First-principles data

Compound; Case; Method; Remark; Passivation energy with respect to molecular Cl₂ for E_F at midgap of amorphous InGaZnO₄ (exothermic < 0) [eV]; DFT reaction energy of HCl passivation with 1/2 H₂ by-product, E_F at mid-gap in amorphous InGaZnO₄ (negative values exothermic) [eV]
oxygen-vacancy–chlorine complex near the interface of an amorphous Al₂O₃ film on amorphous InGaZnO₄; z = 1.5 Å into amorphous InGaZnO₄, with z = 0 at interface 1; r²SCAN; "one site in one model; a nearby site is lower; a lower state of another sort isn't counted; a lower structure may be missing; not checked against measurements"; -1.43; -0.46